r2SCAN meta-GGA run on InGaS2, free-standing 2D crystal, lattice fixed to that of InGaSe2 (remark: doubtful) finished: ionization potential = 6.4 eV
PW91 run on SnSe, free-standing 2D crystal (remark: doubtful: the cell's symmetry or starting geometry may have kept it from a lower structure) finished: ionization potential = 4.3 eV
PBEsol+D3 run on Bi2InSbSe6, free-standing 2D crystal (remark: doubtful) finished: ionization potential = 5.5 eV
HSE06 hybrid DFT run on CuTe2Br, sheet finished: ionization potential = 5.9 eV
DFT (PBEsol) run on CdSeMoO6, sheet, +1% biaxial strain in its plane finished: ionization potential = 8.4 eV
DFT (PBE) run on GaTe, free-standing 2D crystal, +1.5% in-plane biaxial strain finished: ionization potential = 5.3 eV
DFT (PBEsol) run on BiSbS3, free-standing 2D crystal (remark: doubtful) finished: ionization potential = 6.0 eV
DFT-LDA run on Sb2Ge3O9, free-standing 2D crystal, uniaxially strained in-plane by +0.5%, normal to a shortest lattice vector finished: ionization potential = 6.6 eV